Calculated properties

O at the Σ7 (321)[-111] symmetric tilt grain boundary in fcc Ir, one solute atom per 0.83 nm² by DFT-r2SCAN (remark: this method missed its lab check) → segregation energy at the preferred site with respect to the substitutional position in bulk Ir (negative = exothermic) -1.12 eV